cubic Ca₈Rh (Fm-3m)
functional: hybrid DFT (HSE06)
theoretical energy gap: 0.00 eV

CsCl-type cobalt monosilicide, -1.6% strain applied along the [001] axis
functional: DFT (r2SCAN)
net magnetization: 0.45 μB per atom

orthorhombic Cu₁₂Sn₃Sb (Fmm2)
functional: SOGGA
theoretical energy gap: 0.00 eV

rhombohedral Pb₃MgSe₄ (R-3m)
functional: DFT-PBEsol
cell volume per atom: 26.4 A^3/atom

VRu3 (Pm-3m)
functional: HISS
elastic constant C44: 214.0 GPa
isotropic Poisson ratio (VRH): 0.291
longitudinal wave velocity of the polycrystalline aggregate: 7.047 km/s
transverse elastic wave velocity in the polycrystal: 3.825 km/s
elastic Debye temperature θD: 540.0 K

monoclinic Sc₂TaNbO₈ (P2)
functional: MACE-MPA-0+D3(BJ) (machine-learned potential)
cell volume per atom: 11.8 A^3/atom

Nb6NiGa (Pm-3)
functional: PBEsol+DMFT
largest local d moment surviving at long times in the paramagnet: 0.164 μ_B
highest instantaneous on-site magnetic moment of the d electrons: 1.743 μ_B
mass enhancement m*/m: 1.192

tetragonal Al₅Sn₃ (P4/mmm)
functional: WC
N(E) within ~0.2 eV of EF: 0.436 states/eV per atom

monoclinic SnCd₅Se₃TeS₂ (Cm), +1.5% shear, axes [010] and [100]
functional: DFT-PBEsol
N(E) within ~0.4 eV of EF: 0.110 states/eV per atom
E(ε) − E(0): 0.561 meV atom⁻¹
tangential stress: 0.538 GPa

tetragonal Ni₉AlSn₂ (P4/mmm)
functional: PBEsol+DMFT
largest local d moment surviving at long times in the paramagnet: 0.191 μ_B
highest instantaneous on-site magnetic moment of the d electrons: 1.018 μ_B
mass enhancement m*/m: 1.634

tetragonal Ti₄Mn₃Pd (P4/mmm), -1.6% strain applied along the [110] axis
functional: DFT-PBEsol
cell volume per atom: 13.2 A^3/atom

monoclinic K₂TiBr₄I₂ (C2/m), 3 GPa
functional: DD-r²SCANH
theoretical energy gap: 2.53 eV

tetragonal Sc₂TiNbGe₂ (P-4m2), (001) in-plane biaxial strain of -3%
functional: DFT (r2SCAN)
unit-cell parameter a: 3.795 angstrom
c-axis lattice parameter: 7.486 angstrom
mass per unit volume: 5.790 g cm⁻³
avg. NN distance rNN: 2.730 angstrom
d_min(Sc–first shell): 2.758 angstrom
distance from Sc to its farthest first-shell neighbor: 2.876 angstrom

orthorhombic Zr₃GeN (Cmcm)
functional: r²SCAN+D3(BJ)
theoretical energy gap: 0.00 eV

hexagonal BaRh₃Sn₂ (P6/mmm), (11-20) in-plane biaxial strain of -1%
functional: hybrid DFT (HSE06)
theoretical energy gap: 0.00 eV

C6H3I2NSe3 (P-1)
functional: DFT (LDA)
theoretical energy gap: 0.41 eV

orthorhombic In₂GaAlN₄ (Imm2), (001) in-plane biaxial strain of +2%
functional: hybrid DFT (HSE06)
theoretical energy gap: 1.37 eV

tetragonal FeCo₅Li₂ (I4/mmm)
functional: DFT (LDA)
net magnetization: 1.18 μB per atom

rhombohedral Cu₃NO₃Se (R3c)
functional: DFT-PBEsol
remark: doubtful
mean bond length between the Cu site and its 2 nearest neighbours: 1.856 angstrom

orthorhombic YNiS₃ (Pnma)
functional: DFT-PBEsol
N(E) within ~0.4 eV of EF: 0.454 states/eV per atom

CuPt2IrAl4 (Cmmm)
functional: DFT (r2SCAN)
mass per unit volume: 11.34 g cm⁻³
avg. NN distance rNN: 2.597 angstrom
unit-cell parameter a: 6.188 angstrom
b-axis lattice constant: 12.05 angstrom
c-axis lattice parameter: 2.962 angstrom
mean bond length between the Ir site and its 8 nearest neighbours: 2.599 angstrom

orthorhombic Ti₄GeN₂ (Cmcm)
functional: PET-OMAD-S (machine-learned potential)
heat of formation: -1.46 eV/atom

tetragonal Mg₂ZrAu (I4/mmm)
functional: DFT-PBEsol
heat of formation: -0.31 eV/atom

monoclinic Sr₂SiCN₄ (C2/m), (001) in-plane biaxial strain of -2.4%
functional: DFT (r2SCAN)
hole effective mass (harmonic mean over directions): 1.289 m_e
E(ε) − E(0): 4.625 meV atom⁻¹
half-trace of the in-plane stress tensor (compression negative): -1.398 GPa